When TaN in P-6m2 (WC-type structure, in compression along [2-1-10], other stresses relaxed) is calculated with r2SCAN, the lateral strain ε_lat normal to the plane containing the load axis and [0001] at 0.8% longitudinal compressive strain is 0.2 %, the lateral strain ε_lat normal to the plane containing the load axis and [0001] at 2% longitudinal compressive strain is 0.6 %, the lateral strain ε_lat normal to the plane containing the load axis and [0001] at 4% longitudinal compressive strain is 1.1 %, the lateral strain ε_lat normal to the plane containing the load axis and [0001] at 6% longitudinal compressive strain is 1.4 %, the lateral strain ε_lat normal to the plane containing the load axis and [0001] at 8% longitudinal compressive strain is 2.0 % and the lateral strain ε_lat normal to the plane containing the load axis and [0001] at 10% longitudinal compressive strain is 2.4 %.
When an ordered substitutional alloy with Mg occupying 1/16 of the Si sites in Si in Fd3̄m (neutral Si15Mg cell of symmetry F-43m, in tension along [111], other stresses relaxed) is calculated with r2SCAN, the transverse strain ε_[11̄0] under an applied tensile strain of 1% is -0.3 %, the transverse strain ε_[11̄0] under an applied tensile strain of 2.5% is -0.8 %, the transverse strain ε_[11̄0] under an applied tensile strain of 5% is -1.5 %, the transverse strain ε_[11̄0] under an applied tensile strain of 7.5% is -2.0 %, the transverse strain ε_[11̄0] under an applied tensile strain of 10% is -2.4 % and the transverse strain ε_[11̄0] under an applied tensile strain of 12.5% is -2.7 %.
When Co in P6₃/mmc (under a constant hydrostatic tension of 2 GPa, in tension along [2-1-10], other stresses relaxed, stress and strain counted from the hydrostatic state) is calculated with PBEsol, the ε_trans (⊥ load, ⊥ [0001]) at ε_axial = +10% is -4.6 %.
We ran r2SCAN on an ordered substitutional alloy with Fe occupying 1/8 of the Ga sites in GaN in P6₃mc (wurtzite structure, neutral Ga7FeN8 cell of symmetry P3m1, in tension along [0001], other stresses relaxed) and found that its ε_trans (⊥ load, ⊥ [21̄1̄0]) at ε_axial = +1% is -0.2 %, its ε_trans (⊥ load, ⊥ [21̄1̄0]) at ε_axial = +2.5% is -0.5 %, its ε_trans (⊥ load, ⊥ [21̄1̄0]) at ε_axial = +5% is -0.9 %, its ε_trans (⊥ load, ⊥ [21̄1̄0]) at ε_axial = +7.5% is -1.2 %, its ε_trans (⊥ load, ⊥ [21̄1̄0]) at ε_axial = +10% is -1.5 % and its ε_trans (⊥ load, ⊥ [21̄1̄0]) at ε_axial = +12.5% is -1.6 %.
When Ge in Fd3̄m (under a constant hydrostatic tension of 2 GPa, in tension along [100], other stresses relaxed, stress and strain counted from the hydrostatic state) is calculated with r2SCAN, the transverse strain ε_[010] under an applied tensile strain of 15% is -2.1 %, the transverse strain ε_[010] under an applied tensile strain of 17.5% is -2.3 %, the transverse strain ε_[010] under an applied tensile strain of 20% is -2.5 %, the transverse strain ε_[010] under an applied tensile strain of 22.5% is -2.8 %, the transverse strain ε_[010] under an applied tensile strain of 25% is -2.9 % and the transverse strain ε_[010] under an applied tensile strain of 27.5% is -3.3 %.
We ran r2SCAN on TiN in Fm3̄m (under a constant hydrostatic pressure of 4 GPa, in tension along [111], other stresses relaxed, stress and strain counted from the hydrostatic state) (remark: past the first instability in r2SCAN) and found that its transverse strain ε_[11̄0] under an applied tensile strain of 32.5% is -4.1 %, its transverse strain ε_[11̄0] under an applied tensile strain of 35% is -4.2 %, its transverse strain ε_[11̄0] under an applied tensile strain of 37.5% is -4.3 %, its transverse strain ε_[11̄0] under an applied tensile strain of 40% is -4.4 %, its transverse strain ε_[11̄0] under an applied tensile strain of 42.5% is -4.6 % and its transverse strain ε_[11̄0] under an applied tensile strain of 45% is -4.8 %.
When AlN in P6₃mc (wurtzite structure, in compression along [10-10], other stresses relaxed) is calculated with r2SCAN, the lateral strain in the [1̄21̄0] direction at 0.8% axial compression is 0.2 %, the lateral strain in the [1̄21̄0] direction at 2% axial compression is 0.6 %, the lateral strain in the [1̄21̄0] direction at 4% axial compression is 1.4 %, the lateral strain in the [1̄21̄0] direction at 6% axial compression is 2.3 %, the lateral strain in the [1̄21̄0] direction at 8% axial compression is 3.4 % and the lateral strain in the [1̄21̄0] direction at 10% axial compression is 4.7 %.
When SiO2 in P3121 (α-quartz structure, in compression along [2-1-10], other stresses relaxed) is calculated with r2SCAN, the lateral strain in the [011̄0] direction at 12% axial compression is 2.8 %, the lateral strain in the [011̄0] direction at 14% axial compression is 3.4 %, the lateral strain in the [011̄0] direction at 16% axial compression is 4.0 %, the lateral strain in the [011̄0] direction at 18% axial compression is 4.6 %, the lateral strain in the [011̄0] direction at 19% axial compression is 4.9 % and the lateral strain in the [011̄0] direction at 20% axial compression is 5.2 %.